hexagonal Cu3Ga in P63/mmc, neutral Ga vacancy (V_Ga), supercell size: 24 atoms / DFT-PBE / mean radial shift ⟨Δr⟩ of the defect's first neighbours (negative if inward) -0.031 Å / largest displacement of a host atom 0.056 Å